Computed values

HfRu3Sc2 in P-3m1, Ru_Hf[0] defect, 36-atom cell, from the pure elements / DFT-PBEsol / defect formation energy 2.31 eV
In4Ir2Y3 in P-6, Ir_Y[0] defect, 27-atom cell, from the pure elements / DFT-r2SCAN / defect formation energy 3.32 eV
ScPt12Sn3 in P4/mmm, neutral Sc-on-Sn antisite (site 1 of 2), 32-atom cell, from the pure elements / PET-OMat-S (machine-learned potential) / defect formation energy -2.71 eV
BaMg11Zn in P-1, Zn_Mg[0] defect (next to 8 Mg and 2 Zn), 26-atom cell, from the pure elements / DFT-HSE06 (remark: doubtful: it includes the strain energy of another functional's geometry) / defect formation energy -0.14 eV
FePt6Ni5 in Cmmm, neutral Pt vacancy (next to 1 Fe, 7 Ni and 4 Pt), 36-atom cell, from the pure elements / DFT-PBEsol / defect formation energy 2.04 eV
Pd14ScV in P4/mmm, Vac_Pd[0] defect (site 2 of 5), 32-atom cell, from the pure elements / DFT-r2SCAN / defect formation energy 1.03 eV
Al5Ba4GaSr in P-6m2, V_Al[0] defect (3-fold site), 33-atom cell, from the pure elements / WC (remark: doubtful: it includes the strain energy of another functional's geometry) / defect formation energy 1.26 eV
HgSTe3Zn3 in P3m1, Hg_Zn[0] defect (next to 3 S and 1 Te), 32-atom cell, from the pure elements / r²SCAN+SOC (remark: doubtful: it includes the strain energy of another functional's geometry) / defect formation energy 0.67 eV
Al3Co in P6_3/mmc, Al_Co[0] defect, 32-atom cell, Al-rich / DFT-PBEsol / defect formation energy 2.35 eV
CdPbSTe in Pmm2, V_Cd[0] defect, 32-atom cell, from the pure elements / r²SCAN+rVV10+SOC (remark: doubtful: it includes the strain energy of another functional's geometry) / defect formation energy 0.97 eV
C3Hf2NTi2 in R-3m, V_Ti[0] defect, 32-atom cell, from the pure elements / DFT-PBEsol / defect formation energy 7.18 eV
AlPS2Se2 in P222, S_Se[0] defect, 24-atom cell, from the pure elements / PBEsol+D3(BJ) (remark: doubtful: it includes the strain energy of another functional's geometry) / defect formation energy -0.56 eV
Zr3Pd4P4 in Immm, neutral P interstitial, 33-atom cell, from the pure elements / OFR2 (remark: doubtful: it includes the strain energy of another functional's geometry) / defect formation energy 1.10 eV
La8Ge5As in I-4, neutral Ge vacancy (site 2 of 2), 28-atom cell, from the pure elements / DFT-r2SCAN / defect formation energy 3.09 eV
Fe6Ga6Y in Immm, V_Ga[0] defect (site 3 of 3), 26-atom cell, from the pure elements / DFT-r2SCAN / defect formation energy 2.65 eV
Pd4Ti in I4/m, V_Ti[0] defect, 30-atom cell, Pd-rich / MACE-MPA-0 (machine-learned potential) / defect formation energy 1.05 eV